With r2SCAN+U, with Sm³⁺ and U = 5 eV, we obtain for L21 SmAg2In (U: 5, valence: 3) a position of the highest occupied 4f level (r2SCAN+U) of -5.8 eV and a lowest-lying empty 4f level position calculated with r2SCAN + Hubbard U of 0.1 eV.
With HSE06, we obtain for KMgGeS3 in Cm a calculated bandgap energy of 3.39 eV.